First-principles data

crystal, space group, system, functional, remark, result, experiment
AgCl2Rb, #164, -, DFT-r2SCAN, -, orientationally averaged effective hole mass (harmonic average) 1.536 m0, -
ordered Ge0.75Si0.25O2, #3, -1% biaxial strain in the (001) plane, DFT-PBE, doubtful, orientationally averaged effective hole mass (harmonic average) 0.914 m0, -
Al2O6SnSr, #44, -, DFT-PBE, -, orientationally averaged effective hole mass (harmonic average) 1.351 m0, -
Rh2O3, R-3c, +1.5% biaxial strain in the (10-10) plane, DFT-PBEsol, -, orientationally averaged effective hole mass (harmonic average) 2.300 m0; average of the two in-plane principal stresses (tension taken as positive) 4.541 GPa, -
YSc2Al3N6, Amm2, -, DFT-r2SCAN, -, orientationally averaged effective hole mass (harmonic average) 0.482 m0, -
AlBaHSi, #156, +1% biaxial strain in the (0001) plane, revPBE, -, orientationally averaged effective hole mass (harmonic average) 0.674 m0; strain energy 1.557 meV atom⁻¹; average of the two in-plane principal stresses (tension taken as positive) 1.271 GPa, -
SnWO5, I4mm, on the lattice of TiWO5, DFT-PBEsol, doubtful, orientationally averaged effective hole mass (harmonic average) 1.401 m0, -
ordered Cd0.5Hg0.5Br2, -, freestanding sheet, DFT-PBE, doubtful, orientationally averaged effective hole mass (harmonic average) 0.974 m0, -
Ca2SbF, R-3m, -, GLLB-SC, doubtful, orientationally averaged effective hole mass (harmonic average) 0.647 m0, -
CdSn5S6, Pm, "+1.5% biaxial strain in the (010) plane, other dimensions held", DFT (LDA), -, orientationally averaged effective hole mass (harmonic average) 0.401 m0, -
Al5As4InP2, #25, +1.2% biaxial strain in the (010) plane, DFT-r2SCAN, -, orientationally averaged effective hole mass (harmonic average) 0.274 m0, -
zinc-blende AlP, #216, +0.75% shear strain between [110] and [001], DFT-PBEsol, -, orientationally averaged effective hole mass (harmonic average) 0.344 m0; strain energy 0.213 meV atom⁻¹; shear stress τ 0.444 GPa, -
GaVO4, Cmmm, -, PW91, -, orientationally averaged effective hole mass (harmonic average) 1.956 m0, -
PtS2Se2Zr, -, "freestanding sheet, +3% uniaxial strain in its plane, at right angles to a shortest lattice vector", GFN1-xTB (tight binding), -, orientationally averaged effective hole mass (harmonic average) 0.895 m0; strain energy 2.727 meV atom⁻¹; uniaxial stress (tension positive) 0.745 N/m, -
Cd7S3Se2Te2, #44, +1% biaxial strain in the (010) plane, DFT-PBE, -, orientationally averaged effective hole mass (harmonic average) 0.392 m0; strain energy 1.066 meV atom⁻¹; average of the two in-plane principal stresses (tension taken as positive) 0.712 GPa, -
ordered SnS1.75Se0.25, #160, +1% uniaxial strain along [0001], DFT-PBE, doubtful, orientationally averaged effective hole mass (harmonic average) 1.226 m0, -
SSe5, #1, -, DFT (LDA), -, orientationally averaged effective hole mass (harmonic average) 0.192 m0, -
Ge3Si3N8, Pm, +1% uniaxial strain along [001], DFT-PBE, doubtful, orientationally averaged effective hole mass (harmonic average) 1.377 m0, -
SnSi2, Imm2, +2.25% shear strain between [010] and [001], DFT-PBE, doubtful: the gap is so narrow that the bands may be inverted, orientationally averaged effective hole mass (harmonic average) 0.123 m0, -
A-La2O3, -, -3% biaxial strain in the (0001) plane, WC, -, orientationally averaged effective hole mass (harmonic average) 1.202 m0, -
rutile O2Ti, -, -, WC, -, orientationally averaged effective hole mass (harmonic average) 2.620 m0, "O2Ti (anatase, I41/amd): hole mass = 0.8 m_e (298 K)"
Ba2O6PbZr, #123, -, PW91, -, orientationally averaged effective hole mass (harmonic average) 1.696 m0, -
SSeSn, #74, -, DFT-PBEsol, doubtful: the gap is so narrow that the bands may be inverted, orientationally averaged effective hole mass (harmonic average) 0.482 m0, -
CuBiCl4, R-3m, -, MS2, doubtful, orientationally averaged effective hole mass (harmonic average) 1.623 m0, -
ordered Ga0.5In0.5N, #166, -, TPSS, doubtful, orientationally averaged effective hole mass (harmonic average) 0.598 m0, -
AlBBaF2O3, #190, -, DFT-r2SCAN, doubtful, orientationally averaged effective hole mass (harmonic average) 4.926 m0, -
CdZnSc4O8, F-43m, -, DFT-PBEsol, -, orientationally averaged effective hole mass (harmonic average) 0.910 m0; GH 64.22 GPa; VRH Young's modulus 169.5 GPa; second-order elastic constant C11 218.9 GPa; second-order elastic constant C12 125.4 GPa, -
MoS2Se2W, #8, +0.75% biaxial strain in the (100) plane, PBE+D3(BJ), -, orientationally averaged effective hole mass (harmonic average) 0.725 m0; strain energy 1.524 meV atom⁻¹; average of the two in-plane principal stresses (tension taken as positive) 1.854 GPa, -
GeO3Zn2, #8, on the lattice of CdZn2O3, RPBE, doubtful, orientationally averaged effective hole mass (harmonic average) 4.292 m0, -
O9Sr3Ti2Zr, #164, +2.25% shear strain between [11-20] and [0001], WC, -, orientationally averaged effective hole mass (harmonic average) 1.191 m0; strain energy 2.376 meV atom⁻¹; shear stress τ 2.696 GPa, -
Hf2S6Zr, #148, +0.75% biaxial strain in the (0001) plane, DFT-PBE, -, orientationally averaged effective hole mass (harmonic average) 0.676 m0, -
OZn, #136, -, DFT-PBEsol, -, orientationally averaged effective hole mass (harmonic average) 0.374 m0, "OZn (wurtzite, P63mc): hole mass = 0.59 m_e"